Simulation summary

crystal & theory & remark & result \\
\hline
Nb$_2$Se$_3$(10$\bar{1}$) on top of trigonal La$_2$O$_3$(0001) & r2SCAN+rVV10 & - & shortest distance across 1.88 Å; interface dipole 1.13 eV \\
TaB deposited on GaN(10$\bar{1}$0) & r2SCAN with HSE06 band edges & this method failed its lab check & electron barrier 0.97 eV; hole barrier 2.18 eV \\